DFT results

amorphous mixed oxide of indium, gallium and zinc in the atomic proportions 2:2:1, O atom (bonded to 2 In, 1 Ga and 1 Zn at 2.00 to 2.17 Å), sample 5, generated by quenching, no defect introduced by HSE06 on r2SCAN geometries (remark: such values missed their lab check; a learned potential made the glass) → ¹⁷O quadrupolar coupling constant C_Q 1.60 MHz